DFT results

Q: What does r²SCAN+rVV10 give for the (103) surface of La3GeTe2 (Fddd)?
A: The electron work function is 3.0 eV.

Q: What does DFT (r2SCAN) give for the (10-10) surface of TaV2ZnC2 (P63/mmc)?
A: The electron work function is 3.8 eV.

Q: What does DFT (r2SCAN) give for the (0001) surface of Hf6Pb3C4 (P-6m2)?
A: The electron work function is 4.8 eV.

Task: estimate the DFT (r2SCAN) result for the (001) surface plane of tetragonal HfNbSi (I4/mmm).
Answer: electron work function 3.2 eV

Q: What does r²SCAN+rVV10 give for the (100) surface plane of tetragonal AcCuSb2 (P4/nmm)?
A: The electron work function is 3.7 eV.

Q: What does r²SCAN+rVV10 give for the (001) surface plane of tetragonal Ga38As33 (P-4m2)?
A: The electron work function is 4.6 eV.

Q: What does DFT (r2SCAN) give for the (001) surface plane of monoclinic Sc4V6C9 (C2/m)?
A: The electron work function is 3.1 eV.

Q: What does DFT-PBEsol give for the (001) surface plane of tetragonal ordered ZrGe0.5Si0.5Te (P-4m2)?
A: The electron work function is 4.7 eV.

Task: estimate the DFT (r2SCAN) result for the (10-12) surface plane of hexagonal Y5Ge3C (P6_3/mcm).
Answer: electron work function 3.3 eV

Task: estimate the DFT (r2SCAN) result for the (120) surface plane of orthorhombic W2NiRhB2 (Pmn2_1) (spin-unpolarized).
Answer: electron work function 5.0 eV

Q: What does DFT (r2SCAN) give for the (10-12) surface of V2Re (P-3m1)?
A: The electron work function is 3.8 eV.

Q: What does DFT (r2SCAN) give for the (0001) surface plane of trigonal LaZr2CN2 (P-3m1)?
A: The electron work function is 2.9 eV.

Task: estimate the DFT (r2SCAN) result for the (041) surface of ZrTa2C (Cmmm).
Answer: electron work function 3.2 eV

Q: What does DFT (r2SCAN) give for the (210) surface plane of orthorhombic Sc2Os (Pnma)?
A: The electron work function is 3.5 eV.

Q: What does DFT (r2SCAN) give for the (11-20) surface of Sc3HfOs8 (P3m1)?
A: The electron work function is 4.4 eV.

Task: estimate the DFT (r2SCAN) result for the (001) surface of HfVP (Pnma).
Answer: electron work function 4.0 eV